DFT results

An In atom (bonded to 6 O; 3.46 Å from the defect) at interstitial H (charge +1; as a hydroxyl; nearest metals Ga at 2.6 Å, In at 2.6 Å, Ga at 2.7 Å, In at 2.8 Å and In at 3.0 Å) in amorphous indium gallium zinc oxide with an atomic ratio of In:Ga:Zn = 2:3:1 was studied in HSE06 on r2SCAN geometries (remark: such values missed their lab check, which had only other elements; a learned potential made the glass; the sign means little, as η is near 1), where its quadrupole coupling C_Q of ¹¹⁵In equals -219 MHz.
An O atom (bonded to 1 In and 2 Ga; 2.61 Å from the defect) at an O vacancy (charge 0; the missing O was bonded to 1 In and 1 Ga; nearest metals Ga at 1.6 Å, In at 1.7 Å, Ga at 2.8 Å, Zn at 3.0 Å and Ga at 3.7 Å) in amorphous indium gallium zinc oxide with an atomic ratio of In:Ga:Zn = 1:4:1 was studied in HSE06 on r2SCAN geometries (remark: such values missed their lab check; a learned potential made the glass), where its quadrupole coupling C_Q of ¹⁷O equals 6.18 MHz.
Within ωB97M-V/SMD//B3LYP-D4, the cleavage of the Zr–O bond by aqueous HF2⁻ in the ZrF3-OZr(OH)3 cluster model of ZrO2 (3 further explicit waters, etchant at 1 mol/L, a path on which the metal first binds the new group) (remark: this method missed its lab check; includes the metal's uptake of water; the metal may hold too few waters; forms with a further bridge, which can be much lower, were left out) is found to have an electronic energy of the reactant complex relative to the separated reactants of -173.9 kJ/mol, an electronic energy of the first transition state relative to the separated reactants (Zr-F forms and H transfer) of -143.6 kJ/mol, an electronic energy of the first intermediate relative to the separated reactants (with the bond whole and a new group other than water on the metal) of -225.6 kJ/mol, an electronic energy of the second transition state relative to the separated reactants (Zr-F forms and H transfer) of -174.4 kJ/mol, an electronic energy of the second intermediate relative to the separated reactants (with the bond whole and a new group other than water on the metal) of -257.1 kJ/mol and an electronic energy of the third transition state relative to the separated reactants (2 H transfers) of -209.6 kJ/mol.
Within RPA@PBEsol//r2SCAN+rVV10, EtSH adsorbed on hydroxylated monoclinic ZrO2(-111), with 4.5 bridging OH per nm² (coverage 0.75 per nm², intact) (remark: not checked against measurements; at best metastable, as a reacted form is lower in r2SCAN+rVV10) is found to have an adsorption energy (negative if bound) of -0.77 eV.
Rh(CH2CHCH2)(CO)2* on Al/Rh-terminated RhAl(110) was studied in rev-vdW-DF2, where its zero-point energy change on adsorption equals 0.01 eV, its net Bader charge on the adsorbate equals -0.63 e, its work function change on adsorption (one adsorbate per 1.01 nm²) equals -0.42 eV and its highest harmonic wavenumber of the adsorbate equals 3118 cm-1.
the gas-phase ligand-exchange reaction HfI4 + Si2H6 → HfHI3 + SiH3SiH2I was studied in transition-state theory with Eckart tunneling on PBE0-D3(BJ)//ωB97X-D3(BJ) (remark: not checked against measurements), where its log10 of the rate constant in cm³ molecule⁻¹ s⁻¹ (100 °C, high-pressure limit) equals -25.8, its log10 of the rate constant in cm³ molecule⁻¹ s⁻¹ (200 °C, high-pressure limit) equals -23.4, its log10 of the rate constant in cm³ molecule⁻¹ s⁻¹ (300 °C, high-pressure limit) equals -21.8 and its log10 of the rate constant in cm³ molecule⁻¹ s⁻¹ (400 °C, high-pressure limit) equals -20.7.
gaseous AlFBr (name: bromofluoroaluminium) was studied in PBE0-D3(BJ)//ωB97X-D3(BJ), where its adiabatic ionization energy equals 8.15 eV.
Within transition-state theory on rev-vdW-DF2//r2SCAN+rVV10, the reaction MoF5* + H2 → MoHF4* + HF on O-MoF5*-bearing amorphous Ta2O5 surface with 4.7 OH per nm², made by O-H* + MoF6 → O-MoF5* + HF (1.27 nm² cell, gas at 10 Pa) (remark: not checked against measurements; a lower path may exist; one patch of a glass that a learned potential made; the precursor's own reaction is doubtful; the slab has a lower form) is found to have a log10 of the net rate per site in s⁻¹, ignoring competing reactions (150 °C) of -14.8, a log10 of the net rate per site in s⁻¹, ignoring competing reactions (250 °C) of -11.6, a log10 of the net rate per site in s⁻¹, ignoring competing reactions (350 °C) of -9.4 and a log10 of the net rate per site in s⁻¹, ignoring competing reactions (450 °C) of -7.8.
Within r2SCAN+rVV10, the reaction HfCp(NMe2)3 → Hf(C5H5)(NMe2)2* + NMe2* (HfCp(NMe2)3 = (cyclopentadienyl)tris(dimethylamido)hafnium) at a full inhibitor layer of aniline (bound by aniline → C6H6N* + ½ H2; 1.9 per nm²) on bare Ru(0001) slab (1.57 nm² cell) (remark: not checked against measurements) is found to have a reaction energy (from the separated reactants to the adsorbed products) of -0.69 eV.
Within ωB97M-V//r2SCAN+rVV10, the reaction Co(CO)3(NO) → Co(CO)2(NO)* + CO on methyl-functionalized amorphous SiO2 (model of SiOCH) with 2.8 Si-CH3/nm² and 1.4 OH/nm² (1.45 nm² cell) (remark: r2SCAN+rVV10 missed its lab check on barriers; its electronic state is in doubt; one patch of a glass that a learned potential made; the slab may have a lower form) is found to have an activation barrier (from the adsorbed state) of 1.31 eV and a transition-state energy (relative to the separated reactants) of 0.76 eV.
An O atom (bonded to 2 In and 1 Ga; 3.24 Å from the defect) at interstitial H (charge -1; as a hydroxyl; nearest metals Zn at 2.2 Å, Ga at 2.4 Å, Ga at 2.6 Å, In at 2.7 Å and Ga at 3.1 Å) in InGaZnO4 (amorphous) was studied in LAK on r2SCAN geometries (remark: such values missed their lab check; a learned potential made the glass; the structure isn't a minimum in HSE06; metals trap two of the electrons, and in HSE06 such forms are almost never as stable as charge +1; includes a lasting rearrangement of the glass), where its quadrupole coupling C_Q of ¹⁷O equals 4.70 MHz.
Within r²SCAN, interfacial Zr in the Cu(111)/Ta-TaN(0001) coincidence interface (Ta-terminated TaN, WC structure type) (one solute atom per 0.66 nm², matched at 4:3 surface cells, rotated by 30°, TaN strained by -0.6% and -0.6%) (remark: not checked against measurements; an idealized interface, with no sites tried inside the TaN) is found to have a segregation energy from a substitutional site in bulk Cu (negative if bound) (most stable site) of -0.26 eV.
the GaCl2⁻ + PH3 channel of dissociative attachment to GaCl2(PH3) in the gas phase was studied in CCSD(T)//ωB97X-D3(BJ) (remark: not checked against measurements), where its thermochemical threshold energy at 0 K equals -2.66 eV.
wurtzite ZnO with Ca on 8.33% of the cation sites ((0001) film at -1% biaxial strain, one quasi-random Zn44Ca4O48 cell, single domain) was studied in r2SCAN+rVV10 (remark: not checked against measurements), where its elastic constant C11 equals 199 GPa, its elastic constant C12 equals 131 GPa, its elastic constant C13 equals 119 GPa, its elastic constant C33 equals 207 GPa and its elastic constant C44 equals 32 GPa.
Within ωB97M-V//ωB97X-D3(BJ), the gas-phase dissociative electron attachment e⁻ + 1-C4H8 → CH2CHCH2CH2 + H⁻ (parent molecule: 1-butene) (remark: not checked against measurements) is found to have a thermochemical threshold energy at 0 K of 3.53 eV.
Within HSE06, hexagonal GeNi2 (space group P63/mmc) (r2SCAN structure) (remark: the lattice has imaginary phonons at 295 K in one or more functionals) is found to have a mean Fermi velocity of 7.13 ×10⁵ m/s.
Within transition-state theory on optB88-vdW//r2SCAN+rVV10, the reaction SiMe3(NHSiMe3) → SiMe3* + NHSiMe3* (SiMe3(NHSiMe3) = hexamethyldisilazane) on bare Cu(111) (0.88 nm² cell, gas at 10 Pa) (remark: r2SCAN+rVV10 missed its lab check on sticking probabilities; crowded by its periodic images; with estimated vibrations) is found to have a log10 of the rate constant of the reaction from the adsorbed state in s⁻¹ (250 °C) of -7.2.
Within GGA-PBEsol, wurtzite Al0.75Sc0.25N with Lu on 12.5% of the cation sites (stress-free, one quasi-random Al30Sc12Lu6N48 cell, lowest unconstrained path found for polarization reversal in 48 formula units) (remark: not checked against measurements) is found to have a switching barrier of 54.3 meV per formula unit.
Within transition-state theory on r2SCAN+rVV10, the reaction Si-O + H2 → Si-H + H-O of one molecule with one Si-O bond in porous OSG (SiCOH) with CH3/Si = 2/3 (Si27C18O45H54 cell) (at one 1.61 Å bond picked as typical, with the attacked Si bonded to 4 O, and the leaving O to 2 Si at an angle of 143° to the bond) (remark: not checked against measurements; the glass is a bond-switching model; no tunnelling or back reaction) is found to have a log10 of the prefactor in s⁻¹ (including the zero-point term, 900 °C) of 8.4.
an adlayer of CoCp on Si-terminated CoSi2(111) (1.49 nm² cell) was studied in rev-vdW-DF2, where its work function (2.7 per nm²) equals 3.42 eV, its mean Bader charge per adsorbate (2.7 per nm²) equals 0.03 e, its work function (3.4 per nm²) equals 4.17 eV, its mean Bader charge per adsorbate (3.4 per nm²) equals -0.12 e, its work function (4.0 per nm²) equals 4.52 eV and its mean Bader charge per adsorbate (4.0 per nm²) equals -0.26 e.
the isolated neutral Ni–Re diatomic system (lowest electronic state found, relative to the separate atoms) was studied in scalar-relativistic MP2 (remark: not checked against measurements; lacks spin-orbit coupling, which matters here), where its interaction energy (1.1 Å apart) equals 83.48 eV, its interaction energy (1.2 Å apart) equals 49.27 eV and its interaction energy (1.3 Å apart) equals 28.60 eV.
Within ωB97M-V//PBE0-D3(BJ), the gas-phase reaction SbEt3 → SbHEt2 + C2H4 (remark: not checked against measurements) is found to have a reaction enthalpy at 298 K of 107.9 kJ/mol, a Gibbs energy of reaction at 298 K and 1 bar of 59 kJ/mol, a Gibbs energy of reaction at 500 K and 1 bar of 25 kJ/mol and a Gibbs energy of reaction at 700 K and 1 bar of -9 kJ/mol.
t-phase HfO2 (space group P42/nmc) with 3.12 cation% Y and 3.12 cation% Nb (stress-free, one quasi-random Hf30YNbO64 cell) was studied in r2SCAN+rVV10, where its effective coordination number of Y equals 7.7, its mean bond length of Y equals 2.295 Å, its effective coordination number of Hf equals 6.6, its mean bond length of Hf equals 2.138 Å, its effective coordination number of Nb equals 4.3 and its mean bond length of Nb equals 1.917 Å.
the aqueous-phase complexation reaction Ti(OH)4(H2O)2 + C7H6O3 ⇌ Ti(C7H4O3)(OH)2(H2O)2 + 2 H2O (ligand, in any protonation state: salicylate) was studied in ωB97M-V/C-PCM//B3LYP-D4 with no outer waters (remark: not checked against measurements, and ωB97M-V/SMD's mean absolute error on binding constants is 8.1 log units), where its log10 of the equilibrium constant at 25 °C equals 6.3.